{"formula": "one titanium atom on an unsupported 1T-PtS2 monolayer with two sulfur vacancies, one on each side, at the closest possible distance", "xc": "HSE06+rVV10 on r2SCAN+rVV10 geometries", "remark": "not checked against measurements; may not be converged; the empty opening is metastable; a lower state that displaces an atom of the sheet isn't counted", "permeation barrier across the sheet, referenced to the lowest-energy site [eV]": 0.45}
{"formula": "a-InGaZnO4 (cooling rate 3 K/ps)", "case": "O atom (bonded to 1 In, 1 Ga and 1 Zn; to 1 In, 2 Ga and 1 Zn without the defect; 1.82 Å from the defect) at interstitial H (charge +1; as a hydroxyl; nearest metals Ga at 2.3 Å, Ga at 2.6 Å, In at 2.8 Å, Zn at 2.9 Å and In at 3.0 Å)", "xc": "HSE06 on r2SCAN geometries", "remark": "such values missed their lab check; a learned potential made the glass; includes a lasting rearrangement of the glass", "¹⁷O C_Q [MHz]": -3.14}
{"formula": "gas-phase oxidative addition Rh(acac)(cod) + N2H4 → Rh(acac)(NH2)2(cod)", "case": "acac: acetylacetonate, cod: 1,5-cyclooctadiene", "xc": "ωB97M-V//ωB97X-D3(BJ)", "remark": "this method missed its lab check on activation energies; spin-contaminated", "ΔH‡ (298 K, singlet path, vs. separated reactants) [kJ mol⁻¹]": 210.6}
{"formula": "α-quartz GeO2", "case": "complex formed by aluminum incorporated on the germanium sublattice and aluminum incorporated on the germanium sublattice (Al_Ge–Al_Ge), charge -1, spin 1/2, about C1 symmetry, nucleus: O with 1 Ge at 1.71 Å and 1 Al at 1.73 Å, 2.73 Å from the atom with the most spin", "xc": "DD-PBE0 on HSE06 geometries", "¹⁷O A_iso [MHz]": -8.90, "¹⁷O anisotropic HFCC A_aniso (A∥ = A_iso + 2A_aniso) [MHz]": -6.06, "¹⁷O quadrupole coupling constant [MHz]": -6.23, "net spin within the atom's Voronoi cell [electrons]": 0.032}
{"formula": "trifluoroacetylacetone (enol) adsorbed on bare C54-TiSi2(001)", "case": "molecular adsorption, coverage 0.64 nm⁻²", "xc": "r2SCAN+rVV10", "remark": "the thin slab distorts; the surface is metastable, as it has a lower form", "deformation energy of the surface [eV]": 0.35, "distortion energy of the adsorbate, E_dist,ads [eV]": 4.26, "adsorbate-surface interaction energy relative to the deformed fragments [eV]": -7.65, "non-local dispersion part of the adsorption energy [eV]": -0.57}
{"formula": "hexagonal La2O3", "sg": "P-3m1, #164", "case": "complex formed by germanium incorporated on the lanthanum sublattice and interstitial hydrogen (Ge_La–H_i), charge +2, C1 symmetry, local vibrational mode: the highest of 3 found about its light atoms, mainly a stretch of O-H", "xc": "r2SCAN", "fraction of the mode's kinetic energy localized on the defect's H atom": 0.94, "modal KE fraction (O neighbour, 0.97 Å from defect H)": 0.06, "angle of the mode eigenvector to the crystallographic c axis at the defect's hydrogen atom [deg]": 48}
{"formula": "a-In–Ga–Zn–O with cation ratio In:Ga:Zn = 1:4:1", "case": "Zn atom (bonded to 4 O; 3.64 Å from the defect) at an O vacancy holding one H (charge +1; as H on metal; the missing O was bonded to 1 In, 1 Ga and 1 Zn; nearest metals Ga at 2.1 Å, Zn at 2.1 Å, In at 2.7 Å, Ga at 2.7 Å and Zn at 3.1 Å)", "xc": "HSE06 on r2SCAN geometries", "remark": "such values missed their lab check; a learned potential made the glass", "QCC C_Q for Zn-67 [MHz]": 22.2}
{"formula": "α-quartz SiO2", "sg": "P3221", "case": "N on O's site next to interstitial Na, charge -1, spin 1/2, about C1 symmetry", "xc": "r2SCAN on HSE06 geometries", "remark": "this charge is never the stable one", "total net spin on nitrogen atoms [electrons]": 0.00, "total net spin on sodium atoms [electrons]": 0.12, "total net spin on oxygen atoms [electrons]": 0.40, "total net spin on silicon atoms [electrons]": 0.47}
{"formula": "the reaction H2* + O* → OH* + H* on Si-terminated Mo3Si(110) precovered with 14.8 Si per nm²", "case": "1.35 nm² cell", "xc": "r2SCAN+rVV10//rev-vdW-DF2", "remark": "the same calculation in rev-vdW-DF2 missed its lab check on clean surfaces' barriers; the surface itself rearranges; the layer has a lower arrangement that the search missed; the barrier may be too high, as the path starts above the reactants' lowest state; a lower path, on which other bonds change too, may exist", "transition-state energy relative to the separately adsorbed reactants [eV]": 2.03, "activation barrier for the back reaction starting from separately adsorbed products [eV]": 1.41}
{"formula": "wurtzite Al0.67Sc0.33N(0001) capacitor with short-circuited Mo(110) electrodes", "case": "8 cation planes thick, ordered alloy with zigzag chains of the rarer cation, bcc Mo strained to fit the film, single domain, with 1/3 F added for each outermost cation at its top interface, polarized toward the top interface", "xc": "r2SCAN+rVV10", "remark": "not checked against measurements; includes any change in the interface's reconstruction", "energy change from the stoichiometric interface (relative to F2 at 0 K, uncorrected) [eV per F added]": -4.02}
{"formula": "aqueous Ge-H bond oxidation of GeH3-H by H2O2 (with HCl)", "case": "3 additional explicit water molecules, 1 M preassociated etchant, single-step oxidation", "xc": "ωB97M-V/SMD//B3LYP-D4", "remark": "this method missed its lab check", "E_elec(RC) rel. to isolated reactants [kJ mol⁻¹]": -13.3, "ΔE_elec of the product complex vs. separated reactants [kJ mol⁻¹]": -405.0}
{"formula": "amorphous gallium zinc oxide with an atomic Ga:Zn ratio of 1:1", "case": "O atom (bonded to 2 Ga and 1 Zn; 2.49 Å from the defect) at interstitial H (charge +1; as a hydroxyl; nearest metals Zn at 2.4 Å, Ga at 2.4 Å, Zn at 2.4 Å, Ga at 2.6 Å and Zn at 3.0 Å)", "xc": "HSE06 on r2SCAN geometries", "remark": "such values missed their lab check; a learned potential made the glass", "¹⁷O C_Q [MHz]": 5.71}
{"formula": "Re", "sg": "P63/mmc", "case": "free-standing 1.78 nm thick (0001) film, 8 atomic layers, 300 K, current along [11-20]", "xc": "RPBE on rescaled r2SCAN geometries", "remark": "not checked against measurements", "ballistic conductance per unit width at E − EF = -0.2 eV [G₀/nm]": 31.0, "ballistic conductance per unit width at E − EF = -0.1 eV [G₀/nm]": 27.4, "ballistic conductance per unit width at E − EF = +0.1 eV [G₀/nm]": 22.3, "ballistic conductance per unit width at E − EF = +0.2 eV [G₀/nm]": 22.9}
{"formula": "an O vacancy in amorphous In-Ga-Zn oxide (In:Ga:Zn = 3:2:1)", "case": "174-atom sample no. 1", "xc": "HSE06 (relaxed in HSE06) + transition-state theory with r2SCAN prefactors", "remark": "a learned potential made the glass; not checked against measurements", "common logarithm of the defect's effective diffusion coefficient in cm² s⁻¹, 100 °C, EF = EC, trapping at charge 0 included": -20.1}
{"formula": "gaseous MoH2F", "case": "name: fluorodihydridomolybdenum", "xc": "binary-encounter-Bethe (BEB) theory on G0W0 levels//ωB97X-D3(BJ)", "remark": "not checked against measurements", "total cross section for ionization by electron impact at 70 eV [Å²]": 7.63, "total cross section for ionization by electron impact at 100 eV [Å²]": 7.53, "total cross section for ionization by electron impact at 200 eV [Å²]": 6.18, "total cross section for ionization by electron impact at 500 eV [Å²]": 3.76, "total cross section for ionization by electron impact at 1000 eV [Å²]": 2.32}
{"formula": "Zn at an W site in a-W39Si23N38", "case": "arithmetic mean over sites", "xc": "PBEsol on r2SCAN geometries", "remark": "not checked against measurements; a learned potential made the glass; some hops don't start from their lowest state; only 1 site gave a value; sites were chosen for an easy hop of the host's atom", "binding energy to a neighboring W vacancy (positive = attractive) [eV]": 1.02, "vacancy-mechanism activation energy referenced to W self-diffusion, ΔEm − Eb with Eb positive for attraction [eV]": -1.73}
{"formula": "amorphous gallium zinc oxide with an atomic Ga:Zn ratio of 2:1", "case": "Ga atom (bonded to 5 O; 3.97 Å from the defect) at an O vacancy holding two H (charge 0; as two H on metals; the missing O was bonded to 2 Ga and 1 Zn; nearest metals Ga at 1.7 Å, Ga at 1.9 Å, Zn at 2.0 Å, Zn at 3.0 Å and Ga at 3.1 Å)", "xc": "r2SCAN", "remark": "such values missed their lab check; a learned potential made the glass", "C_Q (e²qQ/h) of ⁷¹Ga [MHz]": 15.1, "electric-field-gradient (EFG) asymmetry η": 0.37}
{"formula": "near-interfacial O_i defect in an a-La2O3/a-SiO2 stack", "case": "in amorphous La2O3, 3.3 Å away from interface 1, relaxed coordination 3 × La + 1 × O in charge state 0 and 4 × La in charge state -2", "xc": "HSE06", "remark": "one site in one model; the defect moves or rebonds away from this site; this method missed its lab check", "Fermi contact coupling of 17O at the atom carrying the most spin, charge state -1 [MHz]": -46.3}
{"formula": "clean InP(110) surface", "case": "C atom (in C6H18HfN3; bonded to 3 H and N; one of 6 alike) of the adsorbed product of the step Hf(NMe2)4 → Hf(NMe2)3* + NMe2*, 0.68 nm⁻² coverage", "xc": "HSE06 ΔSCF on r2SCAN+rVV10 geometries", "remark": "not checked against measurements; the product may have lower forms", "carbon 1s core-electron binding-energy shift relative to C bonded to 3 H and N in gaseous Hf(NMe2)4, averaged over 8 such atoms [eV]": -0.02}
{"formula": "monoclinic HfO2", "sg": "P2_1/c, #14", "case": "complex formed by niobium incorporated on the hafnium sublattice and interstitial hydrogen (Nb_Hf–H_i), most stable geometry for each charge state", "xc": "HSE06", "remark": "not checked against measurements", "relaxation volume in charge state +1 with the Fermi level at the valence band maximum [Å^3]": -1.0, "relaxation volume at charge +1, Fermi level at the bottom of the conduction band [Å^3]": -0.9}
{"formula": "bixbyite In2O3", "case": "complex formed by titanium incorporated on the indium sublattice and a vacant indium site (Ti_In–Va_In), at In sites with 6 O neighbors (average 2.18 Å) and 6 O neighbors (average 2.19 Å), spin moment 2 μB in the +2 charge state and 1 μB in the +1 charge state", "xc": "r2SCAN", "remark": "the same atoms are lower as another defect; one charge would lose its carrier to a band; the host also self-traps holes; from an extrapolated curve; such barriers missed their lab check, and real ones can be far lower", "classical barrier to hole trapping by the defect in charge state +1, from configuration-coordinate curves [eV]": 0.14, "Marcus activation energy for hole capture by the defect in charge state +1 [eV]": 0.15}
{"formula": "a-In–Ga–Zn–O with cation ratio In:Ga:Zn = 2:1:3", "case": "O atom (bonded to 1 Ga and 2 Zn; 3.88 Å from the defect) at an O vacancy holding two H (charge +2; as one H on metal and a hydroxyl; the missing O was bonded to 3 In and 1 Zn; nearest metals In at 2.1 Å, In at 2.1 Å, Zn at 2.5 Å, In at 2.6 Å and Zn at 3.2 Å)", "xc": "r2SCAN", "remark": "not checked against measurements; a learned potential made the glass; without the cell's charged background, about 0.2 eV higher per unit of positive charge; with the core hole its sign may differ", "initial-state O 1s binding energy relative to the average for oxygen in the defect-free film [eV]": -0.06, "change in the atom's initial-state O 1s binding energy on introducing the defect [eV]": 0.08}
{"formula": "4H-SiC(000-1)–H (one H per topmost C) after Br substitution at 3.1 sites per nm²", "case": "0.98 nm² supercell", "xc": "r2SCAN+rVV10", "remark": "on the hexagonally stacked one of this polytype's two terraces", "mean QTAIM (Bader) atomic charge of added Br bonded to 1 C [e]": -0.19, "mean Br-C bond length for added Br bonded to 1 C [Å]": 1.997}
{"formula": "Mo(C6H6)2* dissociation into Mo(C6H6)* and C6H6* on Mo(321) with 10.8 preadsorbed NH per nm²", "case": "supercell area of 1.67 nm²", "xc": "r2SCAN+rVV10//rev-vdW-DF2", "remark": "the same calculation in rev-vdW-DF2 missed its lab check on clean surfaces' barriers; a lower path may have been missed", "apparent activation barrier, referenced to the gas-phase reactant [eV]": 0.42}
{"formula": "protolysis reaction Al(CH3)2Cl(g) + CH3C(O)OH(g) → Al(CH3C(O)O)(CH3)Cl(g) + CH4(g)", "xc": "transition-state theory with Eckart tunneling on r2SCAN-D4//ωB97X-D3(BJ)", "remark": "the same calculation in ωB97M-V missed its lab check on rates; in ωB97M-V at 300 °C it's limited by collisions, so only an upper bound; overstated, as the saddle lies below the reactants", "log10(k∞/cm³ molecule⁻¹ s⁻¹) at 100 °C": -9.4, "log10(k∞/cm³ molecule⁻¹ s⁻¹) at 200 °C": -9.4, "log10(k∞/cm³ molecule⁻¹ s⁻¹) at 300 °C": -9.3, "log10(k∞/cm³ molecule⁻¹ s⁻¹) at 400 °C": -9.3}
{"formula": "hydroxylated alpha-Al2O3 (0001) carrying 15.3 × 10¹⁴ bridging OH/cm²", "case": "band of the bend of CH bonded to two C (the 7th highest in wavenumber of 9 such; one mode per cell) at the reacting site after the step O-H* + SiPh(OMe)3 → O-SiPh(OMe)2* + MeOH, 1.4 nm² surface cell", "xc": "rev-vdW-DF2", "remark": "such values missed their lab check in r2SCAN+rVV10; the product may have lower forms", "harmonic vibrational frequency [cm^-1]": 846}
{"formula": "a layer of atomic H on the TiN(100) surface", "case": "9.8 H atoms/nm²", "xc": "rev-vdW-DF2", "remark": "this method missed its lab check on pure metals; metastable, as a structure with two adatoms bonded lies lower", "mean adsorption energy per adsorbed H atom w.r.t. ½ H2 in the gas phase, negative if exothermic [eV]": 0.37}
{"formula": "SnO2 (P42/mnm) doped on the Sn site at an atomic ratio W/(W+Sn) of 4.17% (1.1×10²¹ cm⁻³)", "case": "neutral dopants arranged periodically, fixed undoped r2SCAN cell, without spin-orbit interaction", "xc": "HSE06 on r2SCAN geometries", "remark": "not checked against measurements; unreliable, as the coarse k-mesh may polarize the carriers falsely; dopant states pin the Fermi level, so the carrier count is an estimate", "difference in valence band edge energy between spin channels (minority minus majority) [eV]": 0.000, "exchange splitting of the conduction band minimum (minority minus majority spin) [eV]": 0.001}
{"formula": "reaction Rh(cod)(Cp)* → Rh(cod)* + (Cp)* on Rh(211) precovered with 11.2 H per nm²", "case": "1.78 nm² cell, cod: 1,5-cyclooctadiene", "xc": "optB88-vdW//rev-vdW-DF2", "remark": "the same calculation in rev-vdW-DF2 missed its lab check on clean surfaces' barriers; the barrier may be too high, as the path starts above the reactants' lowest state", "apparent activation barrier, referenced to the gas-phase reactant [eV]": -1.41, "coverage-induced shift of the transition-state energy from its clean-surface value, both relative to the gas phase [eV]": 1.48}
{"formula": "HfN", "sg": "Fm-3m", "case": "dissolved Bi, rich limits set by the pure elements or spontaneous vacancies, ignoring other compounds", "xc": "r2SCAN", "remark": "this method missed its lab check", "equilibrium activation energy Q for diffusion via Hf vacancies in the Hf-rich limit, measured from its lowest-energy site [eV]": 4.90, "equilibrium Ea for N-vacancy-assisted diffusion from the ground-state site, Hf-rich [eV]": 4.21, "equilibrium Ea for Hf-vacancy-assisted diffusion from the ground-state site, N-rich [eV]": 4.02, "equilibrium activation energy Q for diffusion via N vacancies in the N-rich limit, measured from its lowest-energy site [eV]": 6.87}
{"formula": "ordered Hf0.5Zr0.5O2", "sg": "P2_1, #4", "case": "palladium incorporated on the zirconium sublattice (Pd_Zr), chemically ordered alloy", "xc": "r2SCAN with HSE06 band edges", "remark": "less sure for a partly filled d or f shell; the host's gap may be too narrow", "transition level ε(2−/3−) measured from the VBM [eV]": 3.81, "transition level ε(2−/3−) measured down from the CBM [eV]": 1.90, "transition level ε(3−/4−) measured from the VBM [eV]": 4.17, "transition level ε(3−/4−) measured down from the CBM [eV]": 1.53}
{"formula": "amorphous In-Ga-Zn oxide (In:Ga:Zn = 1:2:1)", "case": "O atom (bonded to 2 Ga and 1 Zn; 2.90 Å from the defect) at an O vacancy (charge 0; the missing O was bonded to 1 In, 1 Ga and 1 Zn; nearest metals Ga at 1.6 Å, Zn at 1.8 Å, In at 2.5 Å, Zn at 3.2 Å and Ga at 3.3 Å)", "xc": "r2SCAN", "remark": "not checked against measurements; a learned potential made the glass; with the core hole its sign may differ", "initial-state O 1s binding energy relative to the average for oxygen in the defect-free film [eV]": -0.27, "change in the atom's initial-state O 1s binding energy on introducing the defect [eV]": -0.15}